| Formula | Space group | Functional | Bulk modulus B_0 [GPa] |
|---|---|---|---|
| CoNi5 | P-62m | MEAM (force field) | 193 |